In-Ga-O in the amorphous phase (In:Ga at. ratio 3:1), O atom (neighbours In at 2.11 Å (which has 4 O), In at 2.19 Å (6 O), In at 2.27 Å (6 O), In at 2.45 Å (5 O); 2.59 Å from the defect) at an O vacancy (charge +2; the missing O was bonded to 3 In; nearest metals In at 2.3 Å, In at 2.5 Å, In at 2.6 Å, In at 2.6 Å and Ga at 3.5 Å); LAK on r2SCAN geometries (remark: such values missed their lab check; a learned potential made the glass); quadrupole coupling C_Q of ¹⁷O: -3.99 MHz; field-gradient asymmetry η: 0.45
amorphous In-Ga-Zn oxide (In:Ga:Zn = 2:2:1), O atom (bonded to 1 In, 1 Ga and 2 Zn; 3.36 Å from the defect) at interstitial H (charge -1; as a hydroxyl; nearest metals In at 2.6 Å, In at 2.6 Å, In at 2.8 Å, Zn at 3.1 Å and In at 3.2 Å); HSE06 on r2SCAN geometries (remark: such values missed their lab check; a learned potential made the glass; metals trap two of the electrons, and in HSE06 such forms are almost never as stable as charge +1; includes a lasting rearrangement of the glass); quadrupole coupling C_Q of ¹⁷O: 3.11 MHz
amorphous In-Ga-Zn oxide (In:Ga:Zn = 1:3:6), O atom (bonded to 1 In, 1 Ga and 2 Zn; 3.71 Å from the defect) at interstitial H (charge +1; as a hydroxyl; nearest metals Zn at 2.4 Å, Zn at 2.5 Å, Zn at 2.7 Å, Ga at 2.9 Å and In at 2.9 Å); HSE06 on r2SCAN geometries (remark: such values missed their lab check; a learned potential made the glass); quadrupole coupling C_Q of ¹⁷O: 2.71 MHz
amorphous InGaZnO4, O atom (bonded to 2 In and 1 Zn; 2.68 Å from the defect) at interstitial H (charge -1; as H on metal; nearest metals Zn at 1.6 Å, Zn at 1.7 Å, In at 3.2 Å, In at 3.2 Å and Ga at 3.3 Å); HSE06 on r2SCAN geometries (remark: such values missed their lab check; a learned potential made the glass; usually not the lowest form at this charge); quadrupole coupling C_Q of ¹⁷O: 5.17 MHz
In-Ga-O in the amorphous phase (In:Ga at. ratio 1:1), O atom (bonded to 2 In and 1 Ga; 3.12 Å from the defect) at interstitial H (charge -1; as H on metal; nearest metals Ga at 1.7 Å, In at 2.0 Å, Ga at 3.3 Å, In at 3.3 Å and In at 3.4 Å); LAK on r2SCAN geometries (remark: such values missed their lab check; a learned potential made the glass; usually not the lowest form at this charge); quadrupole coupling C_Q of ¹⁷O: -5.08 MHz
Ga-Zn-O in the amorphous phase (Ga:Zn at. ratio 5:1), O atom (bonded to 3 Ga at 1.85 to 1.90 Å), quenched, defect-free, sample ID 2; r2SCAN with semicore states (remark: such values missed their lab check; a learned potential made the glass); quadrupole coupling C_Q of ¹⁷O: 3.95 MHz
amorphous In-Ga-Zn oxide (In:Ga:Zn = 1:2:1), O atom (bonded to 1 In and 2 Ga; 3.13 Å from the defect) at interstitial H (charge -1; as H on metal; nearest metals Ga at 1.6 Å, Zn at 2.1 Å, Ga at 2.7 Å, Ga at 3.1 Å and Ga at 3.2 Å); HSE06 on r2SCAN geometries (remark: such values missed their lab check; a learned potential made the glass; usually not the lowest form at this charge; includes a lasting rearrangement of the glass); quadrupole coupling C_Q of ¹⁷O: 4.99 MHz
amorphous indium gallium zinc oxide with an atomic ratio of In:Ga:Zn = 2:1:3, O atom (bonded to 1 In, 1 Ga and 2 Zn; 3.43 Å from the defect) at interstitial H (charge -1; as a hydroxyl; nearest metals In at 2.5 Å, Zn at 2.7 Å, In at 2.8 Å, In at 2.8 Å and In at 3.1 Å); HSE06 on r2SCAN geometries (remark: such values missed their lab check; a learned potential made the glass; it may ionize in a larger cell; metals trap two of the electrons, and in HSE06 such forms are almost never as stable as charge +1; includes a lasting rearrangement of the glass); quadrupole coupling C_Q of ¹⁷O: -2.63 MHz
amorphous indium gallium zinc oxide with an atomic ratio of In:Ga:Zn = 2:1:2, O atom (of a hydroxyl; neighbours In at 2.12 Å (which has 6 O), Zn at 2.15 Å (5 O), In at 2.34 Å (6 O); H at 1.005 Å; 1.0 Å from the defect) at interstitial H (charge +1; as a hydroxyl; nearest metals In at 2.5 Å, In at 2.7 Å, In at 2.8 Å, Zn at 2.8 Å and In at 2.9 Å); DFT-r2SCAN (remark: such values missed their lab check; a learned potential made the glass; includes a lasting rearrangement of the glass); quadrupole coupling C_Q of ¹⁷O: -3.94 MHz; field-gradient asymmetry η: 0.87
amorphous form of Ga2O3, O atom (bonded to 3 Ga; 2.97 Å from the defect) at interstitial H (charge -1; as a hydroxyl; nearest metals Ga at 2.4 Å, Ga at 2.4 Å, Ga at 2.8 Å, Ga at 3.0 Å and Ga at 3.3 Å); HSE06 on r2SCAN geometries (remark: such values missed their lab check; a learned potential made the glass; metals trap two of the electrons, and in HSE06 such forms are almost never as stable as charge +1; includes a lasting rearrangement of the glass); quadrupole coupling C_Q of ¹⁷O: 5.54 MHz
amorphous indium gallium zinc oxide with an atomic ratio of In:Ga:Zn = 10:1:1, O atom (bonded to 3 In and 1 Ga at 2.04 to 2.30 Å), quenched, defect-free, sample ID 3; DFT-r2SCAN (remark: such values missed their lab check; a learned potential made the glass); quadrupole coupling C_Q of ¹⁷O: 0.57 MHz; field-gradient asymmetry η: 0.59
amorphous indium gallium zinc oxide with an atomic ratio of In:Ga:Zn = 3:1:1, O atom (bonded to 2 In and 2 Zn; 2.82 Å from the defect) at an O vacancy (charge +2; the missing O was bonded to 1 In and 2 Ga; nearest metals Ga at 2.0 Å, In at 2.1 Å, Ga at 2.3 Å, Zn at 2.7 Å and In at 3.4 Å); DFT-r2SCAN (remark: such values missed their lab check; a learned potential made the glass; the sign means little, as η is near 1); quadrupole coupling C_Q of ¹⁷O: 3.08 MHz; field-gradient asymmetry η: 0.97